Simulation summary

the reactant complex of the gas-phase ligand exchange AlH(CH3)2 + Al(N(CH3)2)3 → AlH(N(CH3)2)(CH3) + Al(N(CH3)2)2(CH3) (singlet) was studied in ωB97X-D3(BJ), where its entropy relative to the separated reactants at 298 K and 1 bar equals -182.4 J/(mol K), its Al···Al separation in the additional bonding interaction between the two reactants equals 2.66 Å, its Mayer bond order of the additional Al–Al bond between the two reactants equals 0.16, its H···Al separation in the additional bonding contact between the reactants equals 1.73 Å, its MBO of the extra H–Al bond between the two reactants equals 0.51 and its net Hirshfeld charge on the first reactant moiety equals -0.05 e.